DFT results

[HSE06-D3(BJ)//r2SCAN+rVV10] Si(100)-(2×1):OH,H with one OH and one H per dimer and the OH groups aligned along one side of the row, reaction O-H* + SiH2(NEt2)2 → O-SiH2(NEt2)* + HNEt2 (first ligand exchange), 1.18 nm² slab cell (remark: r2SCAN+rVV10 missed its lab check on barriers; crowded by its periodic images): activation barrier (from the adsorbed state) = 0.33 eV, transition-state energy (relative to the separated reactants) = -0.57 eV, reverse barrier (from the adsorbed products) = 0.88 eV
[HSE06-D3(BJ)//r2SCAN+rVV10 with a CCSD(T) cluster correction] hydroxylated (0001) surface of α-quartz SiO2 with 9.7 geminal Si-OH groups per nm², etch step (*O)2SiCl2 + HF(g) → (*O)SiCl2F + *OH (HF breaking the Si-O back bond), periodic slab with a lateral area of 1.44 nm² (remark: r2SCAN+rVV10 missed its lab check on barriers): activation barrier (from the adsorbed state) = 1.76 eV, transition-state energy (relative to the separated reactants) = 1.34 eV, reverse barrier = 1.18 eV